Computed values

ZnGa2S4 [I-42m], (101) surface, 13.9 Å film by DFT (PBEsol) -> calculated smallest valence-to-conduction band gap at the same k-point 1.939 eV
monoclinic Pt3Pd2 (100) [C2/m, no. 12], 12.0 Å thick film by WC -> electronic density of states near the Fermi level (within about 0.2 eV) 1.758 states/eV per atom
cubic Li3AgF4 [Im-3m, no. 229] by revPBE+D3(BJ) (remark: doubtful: it includes the strain energy of another functional's geometry) -> energy of mixing ΔE_mix (reference states: AgF and LiF, both in space group Pm-3m) 159.7 meV/atom
Al2AsSb [P3m1], (11-20) surface, 10.4 Å film by DFT (PBEsol) -> conduction band minimum below the vacuum level 4.03 eV
monoclinic ordered MoS0.25Se1.75 [Cm, no. 8], nanosheet, 2-layer by DFT (PBEsol) -> calculated VBM–CBM gap 1.07 eV
LuYOsAg [F-43m] by PET-MAD-S 1.6 (machine-learned potential) -> longitudinal wave velocity of the polycrystalline aggregate 3.550 km s⁻¹, speed of sound (shear waves, polycrystal) 1.749 km s⁻¹, Debye characteristic temperature from elastic data 213.0 K
tetradymite-type Sb2SeTe2, neutral Sb vacancy, 35-atom cell, μ_i = μ_i(pure element) by PBE+D3(BJ) -> defect formation enthalpy ΔH_f 1.91 eV
Bi3Sb3Se5S4, nanosheet by PBE+D3(BJ) -> conduction band minimum below the vacuum level 5.03 eV
nickel germanide, thin film exposing the (001) face, ≈9 Å thick, Ge → Si substitution at the outermost Ge sites by DFT (PBEsol) (remark: doubtful) -> electronic density of states near the Fermi level (within about 0.2 eV) 0.512 states/eV per atom
orthorhombic Li4SiCPN3 [Amm2, no. 38] by PET-OMat-S (machine-learned potential) -> volume 16.7 A^3/atom
monoclinic CdHgZn3S5 [Cm, no. 8], neutral Zn vacancy (site 2 of 3), 30-atom host supercell by DFT (PBEsol) (remark: doubtful: the moment doesn't fit the electron count, so bands are partly filled on this k-mesh) -> total magnetization of the cell 0.938 μB, maximum spin magnetic moment on a single atom 0.128 μB
SnGe [P63/mmc], (11-20) surface, 6.2 Å film by DFT (PBE) -> work function Φ 4.39 eV
tetragonal Hf4Ni4AlSn [P4/m, no. 83] by r2SCAN meta-GGA (remark: doubtful: it includes the strain energy of another functional's geometry) -> heat of formation -0.60 eV per atom
tetragonal MnAu2 (001) [I4/mmm, no. 139], 4.3 Å thick film by DFT (PBE) -> electronic density of states near the Fermi level (within about 0.2 eV) 0.431 states/eV per atom, spin polarization P close to the Fermi level -27.31 %, maximum spin magnetic moment on a single atom 4.042 μB
monoclinic ordered Mo0.5W0.5S2 [Cm, no. 8], nanosheet, 1L by PBE+D3(BJ) -> conduction band minimum below the vacuum level 3.98 eV
orthorhombic TiSnAs2Te2 (100) [Imm2, no. 44], 5.5 Å thick film by DFT (PBE) -> work function Φ 4.67 eV
Hf6S10TeSe, nanosheet by DFT (PBE) -> heat of formation -1.50 eV per atom
orthorhombic VPtNi [Imm2, no. 44] by DFT (PBE) -> electronic density of states near the Fermi level (within about 0.2 eV) 0.841 states/eV per atom, Fermi velocity averaged over the Fermi surface 3.464 10⁵ m/s
tetragonal Fe5Co2Pt2Ni [P4/mmm, no. 123], Ag at the Fe position (next to 4 Fe, 4 Ni and 4 Pt), 10% Ag substitution by DFT (PBEsol) -> cell length a 2.698 Å, c-axis lattice parameter 16.75 Å, average distance from the dopant site to its 12 nearest neighbors 2.677 Å, change in cell volume per atom 2.161 %
rhombohedral ordered In0.5Ga0.5S [R3m, no. 160], nanosheet, 1L by DFT-LDA -> conduction-band effective mass 0.21 m0
LaYNb2O8 [C2], Mo substituting for Nb (site 2 of 2), 1 in 4 by AM05 -> total magnetization of the cell 1 μB, maximum spin magnetic moment on a single atom 0.407 μB
orthorhombic TaTi2NbO8 [Pmmm, no. 47] by LAK (remark: doubtful: it includes the strain energy of another functional's geometry) -> heat of formation -3.13 eV per atom
rhombohedral BiSbSe3 [R3m, no. 160] by r²SCAN+rVV10 -> volume 28.1 A^3/atom
Pb2CGe [R3m] by PET-OMat-S (machine-learned potential) -> C44 18.87 GPa